Relaxed structures from a DFT study of interstitial C at the coincidence interface of Al-terminated θ-CuAl2(001) with Ta-terminated WC-type TaN(0001)

They can include metastable forms and reference structures, such as a clean host or a free molecule. Learned potentials proposed many of the starting structures, and made any amorphous part.

A slab (Al62CCu31N45Ta60), relaxed in r2SCAN with the first 48 atoms held:
199
Lattice="6.0007 6.0007 0 -12.0015 6.0007 0 0 0 35.52" pbc="T T F"
N 1.68 2.054 13.746
N -9.531 5.256 13.701
N -1.928 5.659 13.749
N 5.671 6.046 13.747
N -4.745 6.469 13.737
N -7.523 7.259 13.728
N -5.535 9.249 13.729
N -1.137 2.862 13.8
N -3.934 3.651 13.75
N 3.668 4.057 13.757
N -6.737 4.447 13.77
N 0.883 4.844 13.791
N 2.879 6.842 13.792
N 0.071 7.654 13.776
N -2.721 8.462 13.771
Ta -2.366 4.076 15.233
Ta -5.137 4.861 15.187
Ta -7.973 5.676 15.172
Ta -0.339 6.023 15.22
Ta -10.721 6.429 15.155
Ta -3.154 6.846 15.186
Ta 1.687 8.048 15.224
Ta -8.712 8.436 15.191
Ta -3.969 9.682 15.174
Ta -6.727 10.421 15.196
Ta -1.525 1.22 15.271
Ta 0.488 3.234 15.269
Ta 2.478 5.23 15.32
Ta -5.948 7.657 15.251
Ta -1.124 8.832 15.311
Cu -6.841 4.748 17.242
Cu -3.059 8.53 17.239
Cu -9.945 7.494 17.337
Cu -5.804 11.642 17.342
Cu -2.603 2.602 17.419
Cu -0.912 4.29 17.423
Al -4.739 3.614 17.632
Al -9.335 5.018 17.601
Al -1.927 6.425 17.613
Al -4.758 6.456 17.589
Al 0.818 6.852 17.598
Al -8.035 9.699 17.561
Al -7.471 7.071 17.698
Al -5.394 9.16 17.7
Al -0.283 1.967 17.804
Al 1.44 4.119 17.8
Al 3.557 6.237 17.795
Al -1.16 8.836 18.72
Ta -1.534 1.257 6.514
Ta 0.467 3.257 6.513
Ta -2.331 4.054 6.514
Ta -5.13 4.853 6.507
Ta 2.467 5.257 6.514
Ta -7.932 5.655 6.5
Ta -0.331 6.055 6.515
Ta -10.735 6.458 6.503
Ta -3.13 6.854 6.507
Ta -5.932 7.655 6.5
Ta 1.67 8.055 6.515
Ta -8.734 8.458 6.504
Ta -1.129 8.854 6.508
Ta -3.931 9.655 6.5
Ta -6.734 10.458 6.504
N 1.665 2.059 7.98
N -1.133 2.856 7.989
N -3.932 3.654 7.987
N 3.666 4.059 7.981
N -6.732 4.454 7.979
N 0.868 4.857 7.99
N -9.534 5.257 7.973
N -1.931 5.655 7.987
N 5.665 6.059 7.98
N -4.732 6.455 7.978
N 2.868 6.856 7.99
N -7.534 7.257 7.973
N 0.069 7.655 7.988
N -2.731 8.455 7.979
N -5.534 9.258 7.973
Ta -1.528 1.251 9.416
Ta 0.472 3.252 9.416
Ta -2.326 4.05 9.414
Ta -5.126 4.849 9.405
Ta 2.473 5.251 9.417
Ta -7.927 5.65 9.396
Ta -0.326 6.05 9.416
Ta -10.729 6.452 9.399
Ta -3.125 6.85 9.405
Ta -5.927 7.651 9.397
Ta 1.674 8.05 9.416
Ta -8.729 8.452 9.401
Ta -1.125 8.849 9.409
Ta -3.926 9.65 9.396
Ta -6.729 10.452 9.401
N -9.531 5.253 10.846
N 1.668 2.058 10.859
N -1.13 2.853 10.879
N -3.93 3.651 10.87
N 3.667 4.057 10.863
N -6.73 4.449 10.861
N 0.871 4.853 10.88
N -1.928 5.653 10.87
N 5.666 6.056 10.86
N -4.731 6.454 10.858
N 2.871 6.853 10.88
N -7.53 7.255 10.851
N 0.07 7.653 10.875
N -2.726 8.454 10.861
N -5.532 9.254 10.851
Ta -1.528 1.252 12.337
Ta 0.471 3.251 12.337
Ta -2.327 4.05 12.325
Ta -5.129 4.849 12.311
Ta 2.473 5.251 12.34
Ta -7.926 5.649 12.295
Ta -0.324 6.051 12.329
Ta -10.73 6.453 12.293
Ta -3.126 6.853 12.31
Ta -5.928 7.652 12.303
Ta 1.673 8.048 12.33
Ta -8.728 8.454 12.305
Ta -1.126 8.85 12.333
Ta -3.925 9.65 12.295
Ta -6.73 10.452 12.306
Cu -3.777 1.985 19.35
Cu -9.132 8.388 19.32
Cu -6.737 10.852 19.304
Cu -0.328 5.457 19.357
Cu -6.332 5.235 19.461
Cu -3.562 7.984 19.458
Al -2.279 3.941 19.876
Al -10.626 6.286 19.888
Al -1.512 1.154 20.381
Al 0.525 3.173 20.381
Al -5.476 9.157 20.628
Al -2.691 10.321 20.627
Al -5.54 3.123 20.739
Al 3.38 4.3 20.683
Al -4.28 5.946 20.701
Al 1.525 6.132 20.735
Al -7.391 7.178 20.672
Al -1.482 7.206 20.767
Cu -9.523 8.073 21.628
Cu -6.436 11.221 21.638
Cu -3.471 2.192 21.737
Cu -0.563 5.117 21.717
Cu -6.53 5.147 21.852
Cu -3.534 8.158 21.852
Al 0.429 1.249 22.768
Al -7.448 9.138 22.824
Al -1.46 3.139 22.915
Al -4.433 4.213 22.895
Al 1.528 4.182 22.866
Al 3.467 6.145 22.882
Al -8.585 6.047 22.978
Al -2.574 6.086 22.981
Al -5.581 7.199 23.008
Al 0.415 7.191 22.999
Al -1.538 9.096 23.021
Al -4.514 10.163 23.069
Cu -9.482 8.145 24.03
Cu -3.546 2.22 24.139
Cu -6.535 11.25 24.065
Cu -0.475 5.173 24.198
Cu -6.411 5.038 24.27
Cu -3.626 8.169 24.334
Cu -6.004 8.959 24.904
Al -10.528 6.217 25.119
Al -1.452 1.201 25.244
Al 0.583 3.099 25.153
Al 3.599 4.079 25.236
Al 1.686 5.997 25.26
Al -7.601 7.031 25.332
Al -2.55 10.22 25.363
Cu -1.917 3.659 25.509
Al -2.087 6.675 25.497
Al -0.044 8.577 25.464
Al -4.202 4.525 25.561
Al -4.951 7.075 26.261
Cu -3.666 2.111 26.458
Cu -6.374 11.302 26.622
Cu -6.434 5.02 26.676
Cu -9.41 8.008 26.716
Cu -4.473 9.484 26.837
Al -0.41 5.02 26.868
Al -6.964 9.037 27.358
Al 0.197 1.832 27.494
Al 2.096 4.231 27.481
Al -10.17 5.756 27.731
Al -2.93 5.51 27.818
Al 3.743 6.361 27.781
Al -1.157 7.582 27.875
Al -2.241 10.003 28.089
Al -1.933 3.116 28.225
Al -7.712 6.672 28.154
Al -4.899 3.303 28.302
Al 1.176 6.571 28.279
C -3.418 1.886 28.524
Al -3.797 7.917 28.664
Al -5.401 5.79 28.984

A slab (Al62CCu31N45Ta60), relaxed in r2SCAN with the first 48 atoms held:
199
Lattice="6.0007 6.0007 0 -12.0015 6.0007 0 0 0 35.52" pbc="T T F"
N 1.68 2.054 13.746
N -9.531 5.256 13.701
N -1.928 5.659 13.749
N 5.671 6.046 13.747
N -4.745 6.469 13.737
N -7.523 7.259 13.728
N -5.535 9.249 13.729
N -1.137 2.862 13.8
N -3.934 3.651 13.75
N 3.668 4.057 13.757
N -6.737 4.447 13.77
N 0.883 4.844 13.791
N 2.879 6.842 13.792
N 0.071 7.654 13.776
N -2.721 8.462 13.771
Ta -2.366 4.076 15.233
Ta -5.137 4.861 15.187
Ta -7.973 5.676 15.172
Ta -0.339 6.023 15.22
Ta -10.721 6.429 15.155
Ta -3.154 6.846 15.186
Ta 1.687 8.048 15.224
Ta -8.712 8.436 15.191
Ta -3.969 9.682 15.174
Ta -6.727 10.421 15.196
Ta -1.525 1.22 15.271
Ta 0.488 3.234 15.269
Ta 2.478 5.23 15.32
Ta -5.948 7.657 15.251
Ta -1.124 8.832 15.311
Cu -6.841 4.748 17.242
Cu -3.059 8.53 17.239
Cu -9.945 7.494 17.337
Cu -5.804 11.642 17.342
Cu -2.603 2.602 17.419
Cu -0.912 4.29 17.423
Al -4.739 3.614 17.632
Al -9.335 5.018 17.601
Al -1.927 6.425 17.613
Al -4.758 6.456 17.589
Al 0.818 6.852 17.598
Al -8.035 9.699 17.561
Al -7.471 7.071 17.698
Al -5.394 9.16 17.7
Al -0.283 1.967 17.804
Al 1.44 4.119 17.8
Al 3.557 6.237 17.795
Al -1.16 8.836 18.72
Ta -1.534 1.257 6.513
Ta 0.467 3.257 6.513
Ta -2.331 4.054 6.514
Ta -5.13 4.853 6.507
Ta 2.467 5.257 6.514
Ta -7.932 5.655 6.5
Ta -0.331 6.055 6.515
Ta -10.735 6.458 6.503
Ta -3.13 6.854 6.507
Ta -5.932 7.655 6.5
Ta 1.67 8.055 6.515
Ta -8.734 8.458 6.504
Ta -1.129 8.854 6.508
Ta -3.931 9.655 6.5
Ta -6.734 10.458 6.504
N 1.665 2.059 7.98
N -1.133 2.856 7.989
N -3.932 3.654 7.987
N 3.666 4.059 7.981
N -6.732 4.454 7.979
N 0.868 4.857 7.99
N -9.534 5.257 7.973
N -1.931 5.655 7.987
N 5.665 6.059 7.98
N -4.732 6.455 7.978
N 2.868 6.856 7.99
N -7.534 7.258 7.973
N 0.069 7.655 7.988
N -2.731 8.455 7.979
N -5.534 9.258 7.973
Ta -1.528 1.251 9.416
Ta 0.472 3.252 9.415
Ta -2.326 4.05 9.414
Ta -5.126 4.849 9.405
Ta 2.473 5.251 9.417
Ta -7.927 5.65 9.396
Ta -0.326 6.05 9.416
Ta -10.729 6.452 9.398
Ta -3.125 6.85 9.405
Ta -5.927 7.651 9.397
Ta 1.674 8.05 9.416
Ta -8.729 8.453 9.401
Ta -1.125 8.849 9.409
Ta -3.926 9.65 9.396
Ta -6.729 10.452 9.401
N -9.531 5.253 10.846
N 1.668 2.058 10.859
N -1.13 2.853 10.879
N -3.93 3.651 10.87
N 3.667 4.057 10.863
N -6.73 4.449 10.861
N 0.871 4.853 10.88
N -1.928 5.653 10.87
N 5.666 6.056 10.86
N -4.731 6.454 10.858
N 2.871 6.853 10.88
N -7.53 7.255 10.851
N 0.07 7.653 10.875
N -2.726 8.454 10.861
N -5.531 9.254 10.851
Ta -1.528 1.252 12.337
Ta 0.471 3.251 12.336
Ta -2.327 4.05 12.325
Ta -5.129 4.849 12.31
Ta 2.473 5.251 12.34
Ta -7.926 5.649 12.295
Ta -0.324 6.051 12.329
Ta -10.73 6.453 12.293
Ta -3.126 6.852 12.31
Ta -5.928 7.652 12.303
Ta 1.673 8.048 12.329
Ta -8.728 8.454 12.305
Ta -1.126 8.85 12.333
Ta -3.925 9.65 12.295
Ta -6.73 10.452 12.306
Cu -3.761 1.945 19.329
Cu -0.317 5.46 19.338
Cu -9.136 8.386 19.335
Cu -6.724 10.837 19.329
Cu -6.316 5.266 19.444
Cu -3.549 8.021 19.47
Al -2.248 3.901 19.869
Al -10.611 6.281 19.923
Al -1.483 1.108 20.384
Al 0.559 3.149 20.385
Al -2.662 10.32 20.639
Al -5.513 3.115 20.686
Al -4.254 5.983 20.665
Al 1.566 6.079 20.71
Al -7.369 7.21 20.683
Al -5.458 9.154 20.678
Al 3.435 4.243 20.755
Al -1.481 7.199 20.751
Cu -3.426 2.166 21.683
Cu -0.567 5.095 21.666
Cu -9.488 8.068 21.678
Cu -6.419 11.204 21.696
Cu -6.492 5.165 21.814
Cu -3.497 8.163 21.884
Al 0.488 1.213 22.819
Al -4.371 4.208 22.767
Al -1.387 3.093 22.906
Al 1.539 4.158 22.868
Al 3.491 6.133 22.922
Al 0.423 7.193 22.898
Al -8.562 6.066 22.993
Al -2.555 6.107 23.044
Al -5.522 7.227 23.03
Al -1.47 9.101 22.978
Al -7.44 9.157 22.967
Al -4.488 10.155 23.131
Cu -3.44 2.243 24.055
Cu -0.479 5.116 24.071
Cu -9.448 8.192 24.135
Cu -6.336 5.057 24.19
Cu -6.543 11.249 24.154
Cu -3.459 8.129 24.395
Cu -5.872 8.95 24.977
Al 1.577 6.131 25.085
Al -10.483 6.267 25.186
Al -8.467 4.282 25.287
Al -3.982 4.519 25.322
Al -7.473 7.023 25.301
Al 0.784 3.323 25.386
Al 0.021 8.587 25.377
Al -1.415 1.177 25.467
Al 3.554 4.083 25.54
Al -1.885 6.49 25.643
Cu -1.656 3.714 25.771
Al -4.85 6.933 26.179
Cu -3.579 2.224 26.366
C 1.791 4.783 26.524
Cu -6.185 4.887 26.57
Cu -6.154 11.067 26.595
Cu -4.176 9.203 26.819
Cu -9.191 7.742 26.882
Al -6.825 8.867 27.46
Al 0.435 1.584 27.654
Al -9.9 5.448 27.726
Al -0.025 4.42 27.776
Al -2.685 4.958 27.814
Al 1.851 6.391 27.85
Al -1.845 9.62 27.876
Al -4.979 3.153 28.125
Al -0.762 7.064 28.069
Al 2.513 3.774 28.216
Al -7.472 6.399 28.151
Al -2.056 2.428 28.261
Al 4.417 5.785 28.356
Al -3.365 7.477 28.441
Al -5.142 5.631 28.937

A slab (Al62CCu31N45Ta60), relaxed in r2SCAN with the first 48 atoms held:
199
Lattice="6.0007 6.0007 0 -12.0015 6.0007 0 0 0 35.52" pbc="T T F"
N 1.68 2.054 13.746
N -9.531 5.256 13.701
N -1.928 5.659 13.749
N 5.671 6.046 13.747
N -4.745 6.469 13.737
N -7.523 7.259 13.728
N -5.535 9.249 13.729
N -1.137 2.862 13.8
N -3.934 3.651 13.75
N 3.668 4.057 13.757
N -6.737 4.447 13.77
N 0.883 4.844 13.791
N 2.879 6.842 13.792
N 0.071 7.654 13.776
N -2.721 8.462 13.771
Ta -2.366 4.076 15.233
Ta -5.137 4.861 15.187
Ta -7.973 5.676 15.172
Ta -0.339 6.023 15.22
Ta -10.721 6.429 15.155
Ta -3.154 6.846 15.186
Ta 1.687 8.048 15.224
Ta -8.712 8.436 15.191
Ta -3.969 9.682 15.174
Ta -6.727 10.421 15.196
Ta -1.525 1.22 15.271
Ta 0.488 3.234 15.269
Ta 2.478 5.23 15.32
Ta -5.948 7.657 15.251
Ta -1.124 8.832 15.311
Cu -6.841 4.748 17.242
Cu -3.059 8.53 17.239
Cu -9.945 7.494 17.337
Cu -5.804 11.642 17.342
Cu -2.603 2.602 17.419
Cu -0.912 4.29 17.423
Al -4.739 3.614 17.632
Al -9.335 5.018 17.601
Al -1.927 6.425 17.613
Al -4.758 6.456 17.589
Al 0.818 6.852 17.598
Al -8.035 9.699 17.561
Al -7.471 7.071 17.698
Al -5.394 9.16 17.7
Al -0.283 1.967 17.804
Al 1.44 4.119 17.8
Al 3.557 6.237 17.795
Al -1.16 8.836 18.72
Ta -1.534 1.257 6.513
Ta 0.467 3.257 6.513
Ta -2.331 4.054 6.514
Ta -5.13 4.853 6.507
Ta 2.467 5.257 6.514
Ta -7.932 5.655 6.5
Ta -0.33 6.055 6.515
Ta -10.735 6.457 6.503
Ta -3.13 6.854 6.507
Ta -5.932 7.655 6.5
Ta 1.67 8.055 6.515
Ta -8.734 8.458 6.504
Ta -1.129 8.854 6.508
Ta -3.931 9.655 6.5
Ta -6.734 10.458 6.504
N 1.665 2.059 7.98
N -1.133 2.856 7.989
N -3.932 3.654 7.987
N 3.666 4.058 7.981
N -6.732 4.454 7.979
N 0.868 4.856 7.99
N -9.534 5.257 7.973
N -1.931 5.655 7.987
N 5.665 6.058 7.98
N -4.732 6.455 7.978
N 2.867 6.856 7.99
N -7.534 7.257 7.973
N 0.069 7.655 7.988
N -2.731 8.455 7.979
N -5.534 9.258 7.973
Ta -1.528 1.251 9.416
Ta 0.472 3.252 9.415
Ta -2.326 4.049 9.414
Ta -5.126 4.849 9.405
Ta 2.473 5.251 9.417
Ta -7.927 5.65 9.396
Ta -0.326 6.05 9.416
Ta -10.729 6.452 9.398
Ta -3.125 6.85 9.405
Ta -5.927 7.65 9.397
Ta 1.674 8.05 9.416
Ta -8.729 8.452 9.401
Ta -1.125 8.849 9.409
Ta -3.927 9.65 9.396
Ta -6.729 10.452 9.401
N -9.531 5.253 10.846
N 1.668 2.058 10.859
N -1.13 2.853 10.879
N -3.93 3.651 10.87
N 3.667 4.057 10.863
N -6.73 4.449 10.861
N 0.871 4.853 10.88
N -1.928 5.653 10.87
N 5.666 6.056 10.86
N -4.731 6.454 10.858
N 2.871 6.853 10.88
N -7.53 7.255 10.851
N 0.07 7.653 10.875
N -2.726 8.454 10.861
N -5.531 9.254 10.851
Ta -1.529 1.252 12.337
Ta 0.471 3.251 12.336
Ta -2.327 4.05 12.325
Ta -5.129 4.849 12.31
Ta 2.473 5.251 12.34
Ta -7.926 5.649 12.295
Ta -0.324 6.051 12.329
Ta -10.73 6.453 12.293
Ta -3.126 6.852 12.31
Ta -5.928 7.652 12.303
Ta 1.673 8.048 12.329
Ta -8.728 8.453 12.305
Ta -1.126 8.85 12.333
Ta -3.925 9.65 12.295
Ta -6.73 10.452 12.305
Cu -9.152 8.392 19.334
Cu -6.743 10.842 19.305
Cu -3.774 1.974 19.352
Cu -0.316 5.454 19.356
Cu -3.555 7.99 19.448
Cu -6.339 5.256 19.453
Al -2.284 3.952 19.859
Al -10.634 6.293 19.897
Al -1.516 1.15 20.387
Al 0.532 3.167 20.397
Al -5.471 9.154 20.625
Al -2.672 10.335 20.623
Al -5.532 3.133 20.725
Al 3.384 4.287 20.705
Al -4.261 5.956 20.675
Al 1.529 6.123 20.745
Al -7.389 7.202 20.674
Al -1.468 7.205 20.751
Cu -6.437 11.223 21.634
Cu -3.471 2.195 21.732
Cu -0.569 5.107 21.715
Cu -9.509 8.08 21.669
Cu -6.507 5.167 21.834
Cu -3.506 8.173 21.831
Al 0.434 1.243 22.794
Al -1.455 3.134 22.946
Al -4.401 4.242 22.857
Al 1.497 4.165 22.879
Al 3.438 6.142 22.892
Al -7.457 9.149 22.875
Al -8.565 6.061 22.984
Al -2.551 6.123 22.98
Al -5.554 7.232 22.976
Al 0.43 7.167 23.017
Al -1.481 9.095 22.981
Al -4.506 10.167 23.034
Cu -6.561 11.238 24.048
Cu -3.534 2.27 24.126
Cu -9.485 8.149 24.094
Cu -6.364 5.09 24.232
Cu -0.506 5.155 24.204
Cu -3.552 8.171 24.3
Cu -5.952 8.956 24.873
Al -10.503 6.103 25.096
Al -1.458 1.212 25.214
Al 0.641 3.175 25.233
Al -8.475 4.243 25.267
Al 1.573 5.999 25.317
Al -7.559 7.077 25.345
Al 3.598 4.091 25.363
Al -4.147 4.458 25.531
Al -2.082 6.583 25.54
Al -0.07 8.576 25.455
Cu -1.832 3.613 25.651
Al -4.858 7.047 26.134
Cu -3.673 2.042 26.479
Cu -6.385 5.075 26.629
Cu -6.337 11.31 26.564
Cu -9.572 7.862 26.658
Cu -4.373 9.517 26.686
Al -0.438 4.948 27.19
C 3.968 4.375 27.396
Al 0.074 1.872 27.541
Al -6.73 8.907 27.456
Al 2.033 4.15 27.659
Al -10.267 5.71 27.805
Al 3.764 6.327 27.801
Al -3.026 5.503 27.882
Al -1.179 7.498 27.907
Al -2.163 9.977 27.974
Al -5.046 3.456 28.119
Al -7.852 6.635 28.088
Al -2.226 3.034 28.242
Al 1.259 6.726 28.337
Al -3.825 7.983 28.577
Al -5.506 5.984 28.924

A slab (Al62CCu31N45Ta60), relaxed in r2SCAN with the first 48 atoms held:
199
Lattice="6.0007 6.0007 0 -12.0015 6.0007 0 0 0 35.52" pbc="T T F"
N 1.68 2.054 13.746
N -9.531 5.256 13.701
N -1.928 5.659 13.749
N 5.671 6.046 13.747
N -4.745 6.469 13.737
N -7.523 7.259 13.728
N -5.535 9.249 13.729
N -1.137 2.862 13.8
N -3.934 3.651 13.75
N 3.668 4.057 13.757
N -6.737 4.447 13.77
N 0.883 4.844 13.791
N 2.879 6.842 13.792
N 0.071 7.654 13.776
N -2.721 8.462 13.771
Ta -2.366 4.076 15.233
Ta -5.137 4.861 15.187
Ta -7.973 5.676 15.172
Ta -0.339 6.023 15.22
Ta -10.721 6.429 15.155
Ta -3.154 6.846 15.186
Ta 1.687 8.048 15.224
Ta -8.712 8.436 15.191
Ta -3.969 9.682 15.174
Ta -6.727 10.421 15.196
Ta -1.525 1.22 15.271
Ta 0.488 3.234 15.269
Ta 2.478 5.23 15.32
Ta -5.948 7.657 15.251
Ta -1.124 8.832 15.311
Cu -6.841 4.748 17.242
Cu -3.059 8.53 17.239
Cu -9.945 7.494 17.337
Cu -5.804 11.642 17.342
Cu -2.603 2.602 17.419
Cu -0.912 4.29 17.423
Al -4.739 3.614 17.632
Al -9.335 5.018 17.601
Al -1.927 6.425 17.613
Al -4.758 6.456 17.589
Al 0.818 6.852 17.598
Al -8.035 9.699 17.561
Al -7.471 7.071 17.698
Al -5.394 9.16 17.7
Al -0.283 1.967 17.804
Al 1.44 4.119 17.8
Al 3.557 6.237 17.795
Al -1.16 8.836 18.72
Ta -1.534 1.257 6.513
Ta 0.467 3.257 6.513
Ta -2.331 4.054 6.514
Ta -5.13 4.853 6.507
Ta 2.467 5.257 6.514
Ta -7.932 5.655 6.5
Ta -0.33 6.055 6.515
Ta -10.735 6.457 6.503
Ta -3.13 6.854 6.507
Ta -5.932 7.655 6.5
Ta 1.67 8.055 6.515
Ta -8.734 8.458 6.504
Ta -1.129 8.854 6.508
Ta -3.931 9.655 6.5
Ta -6.734 10.458 6.504
N 1.665 2.059 7.98
N -1.133 2.856 7.989
N -3.932 3.654 7.987
N 3.666 4.058 7.981
N -6.732 4.454 7.979
N 0.868 4.856 7.99
N -9.534 5.257 7.973
N -1.931 5.655 7.987
N 5.665 6.058 7.98
N -4.731 6.455 7.978
N 2.868 6.856 7.99
N -7.534 7.257 7.973
N 0.069 7.655 7.988
N -2.731 8.455 7.979
N -5.534 9.258 7.973
Ta -1.528 1.251 9.416
Ta 0.472 3.252 9.415
Ta -2.326 4.049 9.414
Ta -5.126 4.849 9.405
Ta 2.473 5.251 9.417
Ta -7.927 5.65 9.396
Ta -0.326 6.05 9.416
Ta -10.729 6.452 9.398
Ta -3.125 6.85 9.405
Ta -5.927 7.65 9.397
Ta 1.674 8.05 9.416
Ta -8.729 8.452 9.401
Ta -1.125 8.849 9.409
Ta -3.926 9.65 9.396
Ta -6.729 10.452 9.401
N -9.531 5.253 10.846
N 1.668 2.058 10.859
N -1.13 2.853 10.878
N -3.93 3.651 10.87
N 3.667 4.057 10.863
N -6.73 4.449 10.861
N 0.871 4.853 10.88
N -1.928 5.653 10.87
N 5.666 6.056 10.86
N -4.731 6.454 10.858
N 2.871 6.853 10.88
N -7.53 7.255 10.851
N 0.071 7.653 10.875
N -2.726 8.454 10.861
N -5.531 9.254 10.851
Ta -1.528 1.252 12.337
Ta 0.471 3.251 12.336
Ta -2.327 4.05 12.325
Ta -5.129 4.849 12.311
Ta 2.473 5.251 12.34
Ta -7.926 5.649 12.295
Ta -0.324 6.051 12.329
Ta -10.73 6.453 12.293
Ta -3.125 6.852 12.311
Ta -5.928 7.652 12.303
Ta 1.673 8.048 12.33
Ta -8.728 8.453 12.305
Ta -1.126 8.85 12.333
Ta -3.925 9.65 12.295
Ta -6.73 10.452 12.305
Cu -9.15 8.392 19.317
Cu -6.743 10.845 19.295
Cu -3.776 1.961 19.356
Cu -0.304 5.441 19.378
Cu -3.548 7.98 19.438
Cu -6.323 5.249 19.46
Al -2.283 3.944 19.833
Al -10.623 6.294 19.905
Al -1.506 1.155 20.363
Al 0.53 3.173 20.409
Al -8.645 4.347 20.617
Al -5.477 9.138 20.601
Al -5.511 3.146 20.728
Al 3.373 4.292 20.68
Al -4.232 5.94 20.673
Al -7.38 7.2 20.657
Al 1.515 6.145 20.791
Al -1.458 7.199 20.768
Cu -9.497 8.084 21.643
Cu -6.445 11.217 21.61
Cu -3.446 2.218 21.74
Cu -0.572 5.11 21.766
Cu -3.494 8.184 21.806
Cu -6.463 5.183 21.852
Al 0.465 1.219 22.755
Al -7.46 9.135 22.833
Al -4.383 4.223 22.91
Al 1.516 4.171 22.898
Al 3.441 6.14 22.859
Al -1.451 3.116 22.977
Al -8.534 6.065 22.972
Al -2.571 6.144 23.032
Al -5.512 7.243 22.996
Al -1.45 9.119 22.969
Al -4.491 10.212 22.958
Al 0.409 7.159 23.076
Cu -6.534 11.239 23.999
Cu -9.477 8.121 24.06
Cu -3.545 2.209 24.162
Cu -3.541 8.283 24.239
Cu -6.263 5.144 24.271
Cu -0.544 5.144 24.287
Cu -5.965 9.003 24.85
Al 0.563 3.004 25.112
Al -10.44 6.027 25.134
Al -1.549 1.02 25.241
Al -8.297 4.203 25.285
Al 1.613 6.01 25.332
Al -7.561 7.105 25.345
Al 3.577 4.031 25.367
Al 0.181 8.774 25.449
Al -1.862 7.002 25.451
Al -3.843 4.576 25.551
Cu -1.722 3.363 25.651
Al -4.764 7.091 26.005
Cu -6.433 11.081 26.448
Cu -4.277 9.7 26.541
Cu -3.563 2.067 26.595
Cu -9.648 7.968 26.596
Cu -6.409 5.214 26.673
Al -0.578 5.093 26.956
Al -6.5 8.783 27.365
Al -0.144 2.23 27.594
Al 1.892 4.162 27.552
Al -3.038 5.916 27.823
Al 3.729 6.128 27.837
Al -10.546 5.87 27.9
Al -1.18 7.821 27.954
C -0.395 0.344 28.137
Al -5.055 3.658 28.114
Al -8.28 4.257 28.057
Al 1.178 6.718 28.113
Al -8.078 6.85 28.099
Al -2.374 3.476 28.278
Al -3.882 8.284 28.615
Al -5.613 6.327 28.827
